compound	symmetry	system	theory	result
HgF2	Fm-3m	-	PBEsol, on the structure from r2SCAN+D4	clamped-ion dielectric permittivity within GGA-PBEsol 3.95
Y2Zr2TcH6	I4/mmm	-	DFT (r2SCAN)	formation energy -0.65 eV per atom
ZrOSe	P4/nmm	-	DFT (r2SCAN)	net spin moment 0.00 Bohr magnetons per atom
K2InSb2	Pnma	temperature: 300, mass of: In, mass: 69.7	Boltzmann equation in r2SCAN+rVV10, with In's mass set to 69.7	directionally averaged κL at 300 K from the r2SCAN phonon BTE with one element's mass altered 0.33 W m-1 K-1; lattice thermal conductivity along the most conductive direction at 300 K (BTE, r2SCAN, atomic mass of one element changed) 0.36 W m-1 K-1; minimum over directions of the lattice thermal conductivity κl at 300 K from r2SCAN Boltzmann transport with mass substitution on one element 0.31 W m-1 K-1; lattice thermal conductivity anisotropy κ_max/κ_min at 300 K with one element's mass changed (BTE, r2SCAN) 1.17; orientationally averaged lattice thermal conductivity κl at 300 K with monoisotopic elements and mass substitution on one species (Peierls–Boltzmann equation, r2SCAN) 0.34 W m-1 K-1; average frequency-normalised phonon broadening at 300 K from Boltzmann transport in r2SCAN with a modified mass for one element 4.4 %
CsTlF2	Fm-3m	-	r2SCAN+rVV10	calculated VBM–CBM gap 5.06 eV
K2Sn2O3	I213	-	G0W0 with spin-orbit coupling	calculated VBM–CBM gap 2.37 eV
HfTaB3	Cmcm	-	DFT (r2SCAN)	net spin moment 0.00 Bohr magnetons per atom
NpHfN2	R-3m	-	DFT (r2SCAN)	cell volume per atom 13.2 A^3/atom
CaAlSnH	P3m1	-	hybrid DFT (HSE06)	calculated minimum direct energy gap 1.65 eV
AgGaSeS	I212121	-	a calculation of effective masses (r2SCAN on HSE06's structure, without spin-orbit coupling)	effective hole mass mh* along the direction of smallest mass 0.68 m₀; maximum eigenvalue of the hole effective-mass tensor 1.15 m₀; energy separation to the next band at the valence band maximum 0.16 eV; minimum interband spacing to the next-higher band over near-edge electron states 1.75 eV; smallest energy separation to the next band among states near the valence band maximum 0.09 eV; energy of the lowest opposite-spin conduction state above the conduction band minimum 0.00 eV
SiC	R-3m	-	r2SCAN+rVV10	net spin moment 0.00 Bohr magnetons per atom
γ-Na2BeF4	-	-	r2SCAN+rVV10	net spin moment 0.00 Bohr magnetons per atom